When the scandium sulfide Sc5S2 (C2/c) is calculated with DFT (r2SCAN), the absorption cross section per particle volume (C_abs/V) for a small sphere immersed in water, 400 to 700 nm is 24 μm²/μm³ and the absorption cross section per particle volume (C_abs/V) for a small sphere immersed in water, 700 to 1350 nm is 8.0 μm²/μm³.

When intermetallic Ca2Pt2Al3 (C2/m) is calculated with DFT (r2SCAN), the absorption cross section per particle volume (C_abs/V) for a small sphere immersed in water, 400 to 700 nm is 24 μm²/μm³ and the absorption cross section per particle volume (C_abs/V) for a small sphere immersed in water, 700 to 1350 nm is 6.4 μm²/μm³.

When VCoAl2 (P4/mmm) is calculated with DFT (r2SCAN), the absorption cross section per particle volume (C_abs/V) for a small sphere immersed in water, 400 to 700 nm is 17 μm²/μm³ and the absorption cross section per particle volume (C_abs/V) for a small sphere immersed in water, 700 to 1350 nm is 5.5 μm²/μm³.

When intermetallic Ba2Au4GaSn3 (P-4m2) is calculated with DFT (r2SCAN), the absorption cross section per particle volume (C_abs/V) for a small sphere immersed in water, 400 to 700 nm is 21 μm²/μm³ and the absorption cross section per particle volume (C_abs/V) for a small sphere immersed in water, 700 to 1350 nm is 6.5 μm²/μm³.

We ran DFT (r2SCAN) on the lithium cerium germanide Li2Ce2Ge3 (Cmcm) and found that its absorption cross section per particle volume (C_abs/V) for a small sphere immersed in water, 400 to 700 nm is 12 μm²/μm³ and its absorption cross section per particle volume (C_abs/V) for a small sphere immersed in water, 700 to 1350 nm is 4.9 μm²/μm³.

We ran DFT (r2SCAN) on Ca2Pd5InAl2 (P4/mbm) and found that its absorption cross section per particle volume (C_abs/V) for a small sphere immersed in water, 400 to 700 nm is 30 μm²/μm³ and its absorption cross section per particle volume (C_abs/V) for a small sphere immersed in water, 700 to 1350 nm is 4.1 μm²/μm³.

When intermetallic LaAu5 (P6/mmm) is calculated with DFT (r2SCAN), the absorption cross section per particle volume (C_abs/V) for a small sphere immersed in water, 400 to 700 nm is 26 μm²/μm³ and the absorption cross section per particle volume (C_abs/V) for a small sphere immersed in water, 700 to 1350 nm is 5.6 μm²/μm³.

We ran DFT (r2SCAN) on intermetallic Cu6Au5Ga (Cmmm) and found that its absorption cross section per particle volume (C_abs/V) for a small sphere immersed in water, 400 to 700 nm is 28 μm²/μm³ and its absorption cross section per particle volume (C_abs/V) for a small sphere immersed in water, 700 to 1350 nm is 1.2 μm²/μm³.